Simulation summary

crystal, space group, method, energy of formation [eV/atom], experimental value
Na4MgFe2As4, I-42m, r2SCAN+rVV10, -0.41, -
monoclinic BiIr2SbS2, P2_1, r2SCAN+rVV10, -0.46, -
tetragonal LaRuSi (lanthanum ruthenium silicide), P4/nmm, PBE, -0.78, -
orthorhombic Cs5S2Cl, P2_12_12_1, r2SCAN, -1.46, -
tetragonal CsTlHfO3 (cesium thallium hafnium oxide), P4/nmm, HSE06, -2.27, -
η-Nb4Ni2C, -, r2SCAN+rVV10, -0.40, -
rhombohedral CsCaCu3F12 (cesium calcium copper fluoride), R-3m, r2SCAN, -2.31, -
rhombohedral CsAuF6 (cesium gold fluoride), R-3, r2SCAN+rVV10, -1.75, -
CsMg2Zn2P3, P-4m2, r2SCAN, -0.63, -
strontianite (SrCO3), -, r2SCAN+rVV10, -2.51, formation enthalpy -291.4 kcal/mol (strontianite)
monoclinic TlP4F, P2_1/m, r2SCAN+rVV10, -0.60, -
monoclinic Rh3PS4, Cc, r2SCAN, -0.66, -
monoclinic MgP4 (magnesium phosphide), P2_1/c, LAK, -0.40, -
tetragonal Mn2CoH5 (manganese cobalt hydride), I4mm, r2SCAN+rVV10, -0.11, -
monoclinic S6O, P2_1, r2SCAN+D4, -0.12, -
NdAuSb2, P4/nmm, r2SCAN+rVV10, -0.81, -
HgCH4, P21/m, r2SCAN+D4, 0.05, -
Si2O3Br2, R3, r2SCAN, -2.24, -
Hg3GaAsSCl4, P63mc, r2SCAN+rVV10, -0.84, -
tetragonal LaCo2B2C, I4/mmm, r2SCAN, -0.29, -
hexagonal KZnGe (potassium zinc germanide), P6_3/mmc, r2SCAN, -0.08, -
cubic Li3PSe4, P-43m, HSEsol, -0.81, -
orthorhombic Ca3Ir2Zn2Si4 (calcium iridium zinc silicide), Immm, r2SCAN, -0.71, -
orthorhombic AsClF4, Pmmn, rev-vdW-DF2, -1.78, -